Calculated properties

DFT (PBE) predicts that GeRu<sub>2</sub>Si [#123] ((110)-plane biaxial strain: -2%) has a volume per atom of 13.1 Å³ per atom.